## lithium iodide (100) covered by potassium antimonide (0001)
r2SCAN+rVV10 with HSE06 band edges results
valence band discontinuity ΔEv (positive if higher in K₃Sb): 3.70 eV
conduction band discontinuity ΔEc (positive if higher in K₃Sb): -0.399 eV

## P2/c ScNbO4(010) on R3m InGaZnO4(11-20)
r2SCAN+rVV10 with HSE06 band edges results
valence band discontinuity ΔEv (positive if higher in ScNbO₄): -0.374 eV
conduction band discontinuity ΔEc (positive if higher in ScNbO₄): 1.78 eV